DFT results

According to HISS, Ga-site Al with added H close to the a-Al₂O₃/a-InGaZnO₄ interface (z = 2.6 Å into amorphous InGaZnO₄, with z = 0 at interface 2) (remark: one site in one model; shallow levels aren't counted) has a q for E_VBM ≤ E_F ≤ E_CBM in a-InGaZnO₄ of 1 e.